{"formula": "PtTiSe2Te2", "sg": "P3m1", "case": "+3% uniaxial strain along [1-100]", "xc": "rev-vdW-DF2", "density of states within about 0.2 eV of the Fermi energy [states/eV per atom]": 0.497, "E_strain [meV/atom]": 5.382, "uniaxial stress (tension positive) [GPa]": 2.372}
{"formula": "Rh4ZrHf5", "sg": "P4/mmm", "xc": "rSCAN", "density of states within about 0.2 eV of the Fermi energy [states/eV per atom]": 0.729}
{"formula": "Dy2O2Se", "sg": "P-3m1", "xc": "HSEsol", "density of states within about 0.2 eV of the Fermi energy [states/eV per atom]": 1.096, "spin polarisation in the vicinity of the Fermi level [%]": -100, "largest on-site spin moment [μB]": 4.901, "measured": "ordered moment = 9 μB (for Dy, 1.5 K)"}
{"formula": "Ni2Pt3Co2", "sg": "I4mm", "case": "+1.2% uniaxial strain along [110]", "xc": "SOGGA", "density of states within about 0.2 eV of the Fermi energy [states/eV per atom]": 1.193, "spin polarisation in the vicinity of the Fermi level [%]": -61.97, "largest on-site spin moment [μB]": 1.955}
{"formula": "Sn6InCu", "sg": "R-3", "case": "-3.6% uniaxial strain along [1-100]", "xc": "BEEF-vdW", "remark": "doubtful", "density of states within about 0.2 eV of the Fermi energy [states/eV per atom]": 0.411}
{"formula": "Bi4Zn5Sr", "sg": "P-3m1", "xc": "vdW-DF-cx", "density of states within about 0.2 eV of the Fermi energy [states/eV per atom]": 0.240}
{"formula": "Ca2MgPt4Ge3", "sg": "P-4m2", "xc": "HISS", "density of states within about 0.2 eV of the Fermi energy [states/eV per atom]": 0.438}
{"formula": "LiAu3La4", "sg": "Pmm2", "xc": "DFT-LDA", "density of states within about 0.2 eV of the Fermi energy [states/eV per atom]": 0.984}